Simulation summary

Sr4Br3Cl5 (Pm) / hybrid DFT (HSE06) / highest zone-center phonon frequency of the computed cell: 198.9 cm-1 / ΔE<sub>mix</sub> vs. Pnma SrBr<sub>2</sub> and Pnma SrCl<sub>2</sub>: 8.448 meV per atom
Bi2Te3 (Pnma) / r2SCAN+D3(BJ) / highest zone-center phonon frequency of the computed cell: 148.2 cm-1
IrPtO<sub>4</sub> (Cmmm) / MACE-MPA-0 (machine-learned potential) / highest zone-center phonon frequency of the computed cell: 629.9 cm-1
BeGePAs (I2<sub>1</sub>2<sub>1</sub>2<sub>1</sub>) / hybrid DFT (HSE06) / highest zone-center phonon frequency of the computed cell: 583.6 cm-1
KLi<sub>2</sub>AsS<sub>4</sub> (I-42m) / DFT (PBEsol) / highest zone-center phonon frequency of the computed cell: 406.1 cm-1 / G<sub>Hill</sub>: 15.98 GPa / E<sub>VRH</sub>: 40.58 GPa / elastic stiffness constant C<sub>11</sub>: 58.04 GPa / elastic stiffness constant C<sub>12</sub>: 26.55 GPa / elastic stiffness constant C<sub>13</sub>: 18.79 GPa
Rh2SnPb3 (Pn-3m) / DFT (r2SCAN) / highest zone-center phonon frequency of the computed cell: 144.2 cm-1
Sn3TeSeI2 (#8) / hybrid DFT (HSE06) / highest zone-center phonon frequency of the computed cell: 166.3 cm-1 / ΔE<sub>mix</sub> vs. C2/m Sn<sub>3</sub>Se<sub>2</sub>I<sub>2</sub> and C2/m Sn<sub>3</sub>Te<sub>2</sub>I<sub>2</sub>: 3.379 meV per atom
Li<sub>2</sub>CuRh<sub>3</sub>S<sub>6</sub> (R-3) / hybrid DFT (HSE06) / highest zone-center phonon frequency of the computed cell: 365.9 cm-1